Calculated properties

Q: What does r²SCAN give for a (100)-oriented surface of WSrBa2O6 [No. 225] (remark: perhaps lowered by a distortion)?
A: The surface energy γ is 0.94 J m-2.

Task: estimate the r²SCAN result for AlBe8Mn18Si27 [No. 99].
Answer: incompressibility 217 GPa

Q: What does r2SCAN+U give for FeMn2NaO4 [No. 31]?
A: The modulus of elasticity in shear is 29 GPa and the Young's modulus E is 79 GPa.

Task: estimate the r2SCAN+rVV10 result for tetragonal silver(I) iodide [No. 129] (without spin polarization).
Answer: crystal density 6.27 g/cm3 and cohesive energy Ec 2.58 eV per atom
As measured, AgI (iodyrite, hexagonal, P63mc) has a density of 5.69 g/cm³ (specific gravity). As measured, AgI (phase not stated) has a cohesive energy of 453.23 kJ/mol (enthalpy of atomisation at 298.15 K).